First-principles data

When Si (Fd-3m) is measured, the defect level below the conduction band is 0.62 eV (for Ir, donor, substitutional, DLTS). HISS predicts that substitutional iridium (Ir$_{Si}$) in Si (total spin moment of 0 μB in the +1 charge state and 1 μB in the 0 charge state) (remark: this method missed its lab check) has a transition level above valence band (+1/0) of 0.71 eV and a transition level below conduction band (+1/0) of 0.71 eV.
DFT (r2SCAN) gives the arsenic-vacancy pair (As$_{Si}$–V$_{Si}$) in 4H-SiC [P6$_{3}$mc, #186] (Si_k–Si_k site pair, M(q = -1) = 2 μ_B, M(q = -2) = 1 μ_B) (remark: the spin is unsure; this method missed its lab check) a transition level above valence band (-1/-2) of 1.95 eV and a transition level below conduction band (-1/-2) of 0.65 eV.
hybrid DFT (HSE06) gives Bi on Al's site in Al2SbAs [P-4m2] (an ordered alloy) (remark: spin-orbit coupling matters here, and is left out) a transition level above valence band (+1/0) of 0.58 eV and a transition level below conduction band (+1/0) of 0.76 eV.
HISS predicts that silicon substituting for yttrium (Si$_{Y}$) in C-type Y$_{2}$O$_{3}$ (Y site in a shell of 6 O, mean radius 2.28 Å, charge states 0 and -1 with net moments of 1 μB and 0 μB respectively, the 0 state being metastable) (remark: it has rearranged away from the named sites; one charge is never the lowest (negative U); this method missed its lab check) has a transition level above valence band (0/-1) of 4.45 eV and a transition level below conduction band (0/-1) of 1.97 eV.
DD-RSH-CAM gives vanadium substituting for aluminum in luzonite-type Ga$_{0.75}$Al$_{0.25}$As (alloy with an ordered atomic arrangement) (remark: less sure for a partly filled d or f shell; this method missed its lab check) a transition level above valence band (0/-1) of 1.25 eV and a transition level below conduction band (0/-1) of 0.65 eV.
r2SCAN+rVV10 gives Zn on Sn's site beside a vacancy of S in free-standing monolayer 1T-SnS2 (remark: the same atoms are lower as another defect; one charge is never the lowest in HSE06 (negative U); an unsure charge correction; such values missed their lab check) a transition level above valence band (+2/+1) of 0.21 eV, a transition level below conduction band (+2/+1) of 1.74 eV and a transition level relative to the vacuum level (+2/+1) of -6.90 eV.
dielectric-dependent range-separated hybrid r2SCAN predicts that free-standing GaTe monolayer with an Ni adatom (remark: the same atoms are lower as another defect; such values missed their lab check) has a transition level above valence band (+1/0) of 0.87 eV, a transition level below conduction band (+1/0) of 1.97 eV, a transition level relative to the vacuum level (+1/0) of -5.22 eV, a transition level above valence band (0/-1) of 2.66 eV, a transition level below conduction band (0/-1) of 0.17 eV and a transition level relative to the vacuum level (0/-1) of -3.43 eV.
DD-r2SCAN gives the magnesium-zinc pair (Mg$_{Al}$–Zn$_{Al}$) in sapphire (Al$_{2}$O$_{3}$) (lowest formation energy configuration for each q) (remark: its two charges lie on unlike sites or axes; not checked against measurements) a transition level above valence band (+1/0) of 1.35 eV, a pressure coefficient of the transition level's height above the valence band (+1/0) of -9 meV/GPa and a pressure coefficient of the transition level's depth below the conduction band (+1/0) of 60 meV/GPa.
r2SCAN with HSE06 band edges predicts that Nb on In's site in InAl3P4 [P-43m] (an ordered alloy) (remark: less sure for a partly filled d or f shell; the host's gap may be too narrow) has a transition level above valence band (+2/+1) of 0.47 eV, a transition level below conduction band (+2/+1) of 1.93 eV, a transition level above valence band (+1/0) of 1.02 eV and a transition level below conduction band (+1/0) of 1.38 eV.
hybrid DFT (HSE06) gives O on Sb's site in zinc-blende GaSb [F-43m] (net spin 1 μB at charge 0 and 0 μB at charge -1, in a metastable form at charge -1) (remark: one charge is never the lowest (negative U)) a transition level above valence band (0/-1) of 0.51 eV and a transition level below conduction band (0/-1) of 0.26 eV.
hybrid DFT (HSE06) predicts that rhodium substituting for tungsten (Rh$_{W}$) in WO$_{3}$ [P2$_{1}$/c, #14] (remark: less sure for a partly filled d or f shell; a charge may not be stable; the host's gap is unsure) has a transition level above valence band (-1/-2) of 1.74 eV, a transition level below conduction band (-1/-2) of 1.43 eV, a transition level above valence band (-2/-3) of 1.79 eV and a transition level below conduction band (-2/-3) of 1.37 eV.
DD-r2SCAN gives interstitial H in zinc-blende CdTe [F-43m] (net spin 1 μB at charge 0 and 0 μB at charge -1) (remark: one charge is never the lowest (negative U)) a transition level above valence band (0/-1) of 0.91 eV and a transition level below conduction band (0/-1) of 0.89 eV.
G0W0@r2SCAN + r2SCAN+rVV10 relaxation energies gives antimony substituting for selenium (Sb$_{Se}$) in ordered Mg$_{0.5}$Zn$_{0.5}$Se [P$\bar{4}$m2, #115] (alloy with an ordered atomic arrangement) (remark: the host's gap may be too narrow; not converged with the cell's size; not checked against measurements) a transition level above valence band (+1/0) of 0.99 eV and a transition level above valence band (0/-1) of 1.93 eV.
DFT (r2SCAN) predicts that the carbon-silicon pair (C$_{N}$–Si$_{B}$) in cubic BN (lowest formation energy configuration for each q) (remark: one charge would lose its carrier to a band; not checked against measurements) has a transition level above valence band (+1/0) of -0.29 eV, a pressure coefficient of the transition level's height above the valence band (+1/0) of 0 meV/GPa and a pressure coefficient of the transition level's depth below the conduction band (+1/0) of 3 meV/GPa.
DD-RSH-CAM predicts that cadmium substituting for molybdenum (Cd$_{Mo}$) in 2H-MoSe$_{2}$ (remark: a charge may not be stable) has a transition level above valence band (+1/0) of 0.03 eV, a transition level below conduction band (+1/0) of 1.36 eV, a transition level above valence band (0/-1) of 0.20 eV, a transition level below conduction band (0/-1) of 1.18 eV, a transition level above valence band (-1/-2) of 1.10 eV and a transition level below conduction band (-1/-2) of 0.29 eV.
hybrid DFT (HSE06) gives interstitial O in amorphous In-Ga-Zn-O with an In:Ga:Zn atomic ratio of 4:1:1 (where, in charge state 0, a peroxide bond joins an O with 2.15 and 2.37 Å bonds to In and an O with 2.15, 2.28 and 2.38 Å bonds to In) (remark: a learned potential made the glass; not checked against measurements, and a related check on crystals missed; one site in one model; includes a lasting rearrangement of the glass) a transition level above valence band (0/-2) of 1.38 eV.